[GGA-PBEsol] Au3Cu in Pmm2, #25: phonon-limited resistivity at 300 K = 4.1 μΩ cm; vs observed: Au3Cu (disordered fcc (A1), Fm-3m): resistivity = 2.3 μΩ cm (298 K, phonon part only, residual resistivity subtracted)
[HISS] Ga3Al2As4Sb in Cm, #8: theoretical smallest direct gap = 2.035 eV, hole mass (harmonic mean over directions) = 0.211 m_e
[PET-OMAD-S+D3(BJ) (machine-learned potential)] H5NBr2 in Imm2, #44: volume = 15.0 Å³/atom
[GGA-PBEsol] YLu3Zr2P6 in Amm2, #38 (remark: doubtful: it relaxed to a cell whose proportions differ from the given one's by over 8%): bulk modulus = 112 GPa
[HSE03] La4Sc in R-3m, #166, at 0.5 GPa: density of states within about 0.2 eV of the Fermi level = 1.245 states/eV per atom
[HSE] Zn2Hg2Se2STe in Pm, #6: hole mass (harmonic mean over directions) = 0.196 m_e, energy of mixing from Hg4Se2STe and Zn4Se2STe in the Pm structure = 6.644 meV/atom
[r²SCAN] AgZn2AlS4 in I-42m: density = 4.012 g/cm³, mean distance to the nearest neighbour = 2.314 Å, lattice constant a = 5.538 Å, lattice constant c = 10.63 Å, mean distance from S to its 4 nearest neighbours = 2.370 Å
[QSGW] TiRuTe in F-43m, #216: theoretical smallest direct gap = 1.769 eV
[r2SCAN+D3(BJ)] InAlGa2TeSe3 in Cm, #8: hole mass (harmonic mean over directions) = 0.337 m_e, highest zone-centre vibration of the computed cell = 377.8 cm⁻¹, energy of mixing from InGa3TeSe3 and InAl3TeSe3 in the Cm structure = -4.642 meV/atom
[r²SCAN] MgY2ScN in P4/mmm, #123: volume = 21.6 Å³/atom
[WC] Sr2AsBr in R-3m: volume = 32.1 Å³/atom
[HSE06+BSE] Sn3HfO8 in Immm, #71: refractive index at 589 nm with excitons = 2.035